DFT results

Within DFT-HSE06, a nearest-neighbor Ti_Mg–v_O pair in MgO in Fm-3m (most favourable atomic arrangement for each defect charge) (remark: the supercell may bias an open shell's anisotropy; not checked against measurements) is found to have a min. slope of formation energy vs. (001) biaxial tensile strain across orientational variants of the defect, q = -1, E_F = VBM of -176 meV/%, a maximum dE_f/dε over defect orientations for biaxial tensile strain in the (001) plane, q = -1, E_F at the VBM of -88 meV/%, a dE_f/dε for uniaxial stress ∥ [110] (ε > 0 in tension, q = -1, E_F = E_VBM, min. over orientations) of -84 meV/% and an upper limit over orientations of the formation energy vs. tensile strain slope, uniaxial stress along [110], charge -1, Fermi energy at the valence band edge of -42 meV/%.
A nearest-neighbor Al_Hf–Cu_i pair in baddeleyite-type HfO2 (most favourable atomic arrangement for each defect charge) was studied in DFT-HSE06 (remark: the supercell may bias an open shell's anisotropy; not checked against measurements), where its sensitivity of the defect formation energy to biaxial tensile strain in the (001) plane, charge state +1, electron chemical potential at the VBM equals 77 meV/% and its linear coefficient of E_f(ε) for uniaxial stress in the [100] direction, ε > 0 in tension, charge state +1, ε_F at the VBM equals 25 meV/%.
A nearest-neighbor C_O–Ge_Al pair in α-Al2O3 (most favourable atomic arrangement for each defect charge) was studied in DFT-HSE06 (remark: the supercell may bias an open shell's anisotropy; not checked against measurements), where its slope of the defect formation energy versus biaxial strain in the (001) plane (tensile positive) for charge state 0 equals -195 meV/%, its dE_f/dε for uniaxial stress ∥ [100] (ε > 0 in tension, q = 0, min. over orientations) equals -86 meV/% and its rate of change of the formation energy with uniaxial-stress tensile strain along [100], q = 0, highest value over orientations equals -53 meV/%.
Within HSEsol, a nearest-neighbor Ca_La–Hf_Al pair in rhombohedral AlLaO3 (most favourable atomic arrangement for each defect charge) (remark: rough, as the host's stress is far from linear; the supercell may bias an open shell's anisotropy; not checked against measurements) is found to have a sensitivity of the defect formation energy to biaxial tensile strain in the (001) plane, charge state +1, electron chemical potential at the VBM of -317 meV/%, a dE_f/dε for uniaxial stress ∥ [100] (ε > 0 in tension, q = +1, E_F = E_VBM, min. over orientations) of -92 meV/% and an upper limit over orientations of the formation energy vs. tensile strain slope, uniaxial stress along [100], charge +1, Fermi energy at the valence band edge of -37 meV/%.
Within DFT-HSE06, Be on Ga's site next to Ge on Ga's site in beta-Ga2O3 in C2/m (in its lowest form at each charge) (remark: the supercell may bias an open shell's anisotropy; not checked against measurements) is found to have a sensitivity of the defect formation energy to biaxial tensile strain in the (001) plane, charge state +1, electron chemical potential at the VBM of 148 meV/% and a linear coefficient of E_f(ε) for uniaxial stress in the [100] direction, ε > 0 in tension, charge state +1, ε_F at the VBM of 22 meV/%.
Within DD-r2SCAN, a nearest-neighbor Ga_Ge–Ga_Ge pair in rutile GeO2 in P4_2/mnm (most favourable atomic arrangement for each defect charge) (remark: the supercell may bias an open shell's anisotropy; not checked against measurements) is found to have a slope of the defect formation energy versus biaxial strain in the (001) plane (tensile positive) for charge state 0 of -139 meV/% and a strain derivative of the defect formation energy under uniaxial tension along [100], charge state 0 of -36 meV/%.
A nearest-neighbor La_Hf–v_O pair in HfSiO4 in I4_1/amd (most favourable atomic arrangement for each defect charge) was studied in DFT-HSE06 (remark: the supercell may bias an open shell's anisotropy; not checked against measurements), where its sensitivity of the defect formation energy to biaxial tensile strain in the (001) plane, charge state -2, electron chemical potential at the VBM equals -197 meV/%, its dE_f/dε for uniaxial stress ∥ [100] (ε > 0 in tension, q = -2, E_F = E_VBM, min. over orientations) equals -141 meV/% and its upper limit over orientations of the formation energy vs. tensile strain slope, uniaxial stress along [100], charge -2, Fermi energy at the valence band edge equals -46 meV/%.